SevenNet-l3i5 (machine-learned potential) run on Fe3CoNi8 (space group Pmmm) (remark: without LO-TO splitting) finished: highest zone-center phonon = 275 cm-1